Calculated properties

Within DFT-r2SCAN, CdGeO<sub>6</sub>Te [P312] is found to have a magnetic moment per atom of 0.00 Bohr magnetons per atom.

BaS<sub>3</sub>Sb<sub>6</sub>Sc<sub>6</sub>Sr<sub>2</sub>Zr<sub>6</sub> [Pmmn] was studied in DFT-r2SCAN (remark: the magnetic order is undecided), where its magnetic moment per atom equals 0.00 Bohr magnetons per atom.

Within HSE06+D3, F<sub>5</sub>KMo<sub>2</sub>O<sub>4</sub> [P2<sub>1</sub>/m] is found to have a magnetic moment per atom of 0.00 Bohr magnetons per atom.

CIn<sub>2</sub>Ta<sub>2</sub> [P6<sub>3</sub>/mmc] was studied in DFT-r2SCAN, where its magnetic moment per atom equals 0.00 Bohr magnetons per atom.

Within DFT-HSE06, chalcopyrite zinc tin arsenide is found to have a magnetic moment per atom of 0.00 Bohr magnetons per atom.

Within DFT-r2SCAN, brannerite-type thorium titanate is found to have a magnetic moment per atom of 0.00 Bohr magnetons per atom.

Within DFT-r2SCAN, Li<sub>4</sub>NiO<sub>12</sub>Sn<sub>4</sub> [Pc] is found to have a magnetic moment per atom of 0.00 Bohr magnetons per atom.

Within DFT-r2SCAN, Al<sub>9</sub>Co<sub>2</sub>Nb<sub>8</sub> [P-6m2] is found to have a magnetic moment per atom of 0.00 Bohr magnetons per atom.

Within r²SCAN+rVV10, Be<sub>2</sub>InLiTe<sub>4</sub> [I-4] is found to have a magnetic moment per atom of 0.00 Bohr magnetons per atom.

Within DFT-r2SCAN, ordered Cs<sub>0.5</sub>Li<sub>0.5</sub>Mg<sub>3</sub>B<sub>7</sub>F<sub>28</sub> [P-3] is found to have a magnetic moment per atom of 0.00 Bohr magnetons per atom.

Within DFT-r2SCAN, ReB<sub>4</sub> (rhenium tetraboride) [P6<sub>3</sub>/mmc] is found to have a magnetic moment per atom of 0.00 Bohr magnetons per atom.

Ba16HgHf3O24 [P-1] was studied in r²SCAN0, where its magnetic moment per atom equals 0.00 Bohr magnetons per atom.